Simulation summary

We ran HSE06 hybrid DFT on the (010) Cd3SSe2 surface in Cc, No. 9 (6.4 Å thick film) and found that its ionization potential (IP) is 6.19 eV.
When Sn substituting for Ni in LaNiO2 in P4/mmm (1 in 8) is calculated with r2SCAN+rVV10, the density of states N(E) averaged over approximately EF ± 0.4 eV is 0.131 states/eV per atom, the DOS spin polarization near EF is -12.74 %, the cell spin magnetic moment is 1.929 μ_B and the largest atomic spin magnetic moment is 1.146 μ_B.
We ran r2SCAN+D3(BJ)-ATM on P substituting for O (4-fold site) in fergusonite LuNbO4 in C2/c (12.5% P) (remark: doubtful) and found that its calculated maximum bandgap in the neighbourhood of the Fermi energy is 0.877 eV.
We ran rMS-RPBEl on BaCuSn in C2/m, No. 12 and found that its density of states N(E) averaged over approximately EF ± 0.2 eV is 0.584 states/eV per atom.